{"compound": "Ni4Si", "space_group": "No. 65", "method": "PBEsol", "reflectance at 589 nm [%]": 58.08, "refractive index at 589 nm": 2.444, "refractive index at 193 nm": 1.234, "extinction coefficient at 193 nm": 1.923}
{"compound": "antiperovskite Sr3SnO", "space_group": "Pm-3m", "method": "r2SCAN+rVV10", "remark": "doubtful: it includes the strain energy of another functional's geometry", "formation energy [eV/atom]": -1.76}
{"compound": "Mn2SSe2", "system": "two-dimensional (2D) nanosheet", "method": "r2SCAN+rVV10", "lattice constant a [Å]": 3.559, "mean distance to the nearest neighbour [Å]": 2.504, "height between the outermost atoms [Å]": 5.907}
{"compound": "CeGdNiZn3", "space_group": "Pmm2", "system": "1 + 1 superlattice", "method": "PBEsol", "magnetic moment [μB/atom]": 1.18}